Calculations on monoclinic lithium zirconate(010) in C2/c (13.6 Å thick film) with HSE06@PBE yield an electron affinity (EA) of 1.80 eV.
Calculations on an atomically thin sheet of 3R-MoSSe in R3m (2-layer) with HSE (remark: doubtful) yield an electron affinity (EA) of 3.46 eV.
Calculations on an atomically thin sheet of hexagonal In2SbI in P63mc (3-layer) with r²SCAN+D3(BJ) (remark: doubtful) yield an electron affinity (EA) of 3.76 eV.
With GGA-PBEsol, we obtain for the (010) surface of orthorhombic tantalum pentoxide (Ta2O5) in Cmmm (13.0 Å thick film) an electron affinity (EA) of 4.78 eV. Measurements on Ta2O5 (phase not stated) find an electron affinity of 3.3 eV.